DFT results

* the reaction cyclo[C(CH2)CHCHCHCH]* + O* → cyclo[C(CH)CHCHCHCH]* + OH* on Rh(100): RPBE//rev-vdW-DF2 (remark: not checked against measurements) ΔrE for separately adsorbed species 0.29 eV
* hydroxylated monoclinic HfO2(-111), with 2.3 terminal OH, 2.3 bridging OH and 2.3 H2O per nm², reaction O-H* + SiH3(NiPr2) → O-SiH3* + HNiPr2 (first ligand exchange), 1.31 nm² cell: r²SCAN+rVV10 (remark: not checked against measurements; the by-product is still bonded) reaction energy from separated reactants to adsorbed products, before desorption -1.31 eV, E_des of the gaseous product 0.94 eV